compound; space group; case; functional; remark; result
BiI3; P-31m, no. 162; iodine vacancy; HSE06 hybrid DFT; further charges may be stable; "transition level above valence band (+1/-1) 1.71 eV; transition level below conduction band (+1/-1) 1.17 eV"
ZnAl2S4; Fd-3m; S vacancy; r²SCAN with HSE06 band edges; further charges may be stable; "transition level above valence band (+2/0) 2.16 eV; transition level below conduction band (+2/0) 1.27 eV"
2H-YCuO2; -; hydrogen interstitial; r²SCAN with HSE06 band edges; -; "transition level above valence band (+1/0) 1.30 eV; transition level below conduction band (+1/0) 2.64 eV; transition level above valence band (0/-1) 2.20 eV; transition level below conduction band (0/-1) 1.75 eV"
GaAl3O6; P-1; Mg on Ga's site; r²SCAN with HSE06 band edges; further charges may be stable; "transition level above valence band (0/-1) 1.69 eV; transition level below conduction band (0/-1) 4.08 eV"
wurtz-stannite Ag2ZnSiS4; -; aluminum-for-silicon substitution; HSE06 hybrid DFT; -; "transition level above valence band (0/-1) 0.23 eV; transition level below conduction band (0/-1) 2.31 eV"
Ba4SrO5; I4/m; La on Ba's site; DD-RSH-CAM; -; "transition level above valence band (+1/0) 4.80 eV; transition level below conduction band (+1/0) 0.00 eV"
Cu2CdSnTeSe3; Cm, no. 8; aluminum-for-tin substitution; HSE06 hybrid DFT; -; "transition level above valence band (0/-1) 0.04 eV; transition level below conduction band (0/-1) 0.56 eV"
Nb2P4O15; P21; O vacancy, site 2a at 0.48 0.77 0.72; r²SCAN with HSE06 band edges; further charges may be stable; "transition level above valence band (+2/+1) 3.15 eV; transition level below conduction band (+2/+1) 2.19 eV"
La4Zr3O12; P1; interstitial Zr; DD-RSH-CAM; -; "transition level above valence band (+4/+3) 4.51 eV; transition level below conduction band (+4/+3) 2.06 eV; transition level above valence band (+3/+2) 4.86 eV; transition level below conduction band (+3/+2) 1.70 eV; transition level above valence band (+2/+1) 4.95 eV; transition level below conduction band (+2/+1) 1.62 eV"
2H-WS2; P63/mmc; W vacancy; r2SCAN meta-GGA; -; "transition level above valence band (0/-1) 0.10 eV; transition level above valence band (-1/-2) 0.62 eV"
ferroelectric orthorhombic HfO2; -; tantalum-for-hafnium substitution adjacent to a strontium-for-hafnium substitution; r2SCAN meta-GGA; "some electrons of Sr_Hf–Ta_Hf(-6) may be the host's own; Sr_Hf–Ta_Hf(-6) may not be converged; Sr_Hf–Ta_Hf(-7) may not be converged; some electrons of Sr_Hf–Ta_Hf(-7) may be the host's own"; transition level above valence band (-6/-7) 5.10 eV
enstatite (MgSiO3); -; lithium-for-magnesium substitution, multiplicity 8, Wyckoff letter c, fractional position 0.14, 0.12, 0.51; HSE06 hybrid DFT; further charges may be stable; "transition level above valence band (0/-1) 1.03 eV; transition level below conduction band (0/-1) 5.74 eV"
CaP; P-62m, no. 189; selenium-for-phosphorus substitution, Wyck. 4h, x/a = 1/3, y/b = 2/3, z/c = 0.2; r²SCAN with HSE06 band edges; further charges may be stable; "transition level above valence band (0/-1) 0.20 eV; transition level below conduction band (0/-1) 0.80 eV"
Bi3InO6; R-3, no. 148; indium interstitial; HSE06 hybrid DFT; -; "transition level above valence band (+3/+1) 1.98 eV; transition level below conduction band (+3/+1) 1.40 eV"
Sr2YAlTe5; Cmc2_1, no. 36; tellurium vacancy, Wyckoff position 4a (0, 0.5, 0.42); r²SCAN+rVV10 with HSE06 band edges; further charges may be stable; "transition level above valence band (+2/0) 0.75 eV; transition level below conduction band (+2/0) 1.02 eV"
MgO; Fm-3m; Na on Mg's site next to a vacancy of Mg; HSE06 hybrid DFT; -; "transition level above valence band (+1/0) 0.31 eV; transition level below conduction band (+1/0) 6.23 eV; transition level above valence band (0/-1) 0.66 eV; transition level below conduction band (0/-1) 5.88 eV; transition level above valence band (-1/-2) 1.35 eV; transition level below conduction band (-1/-2) 5.19 eV"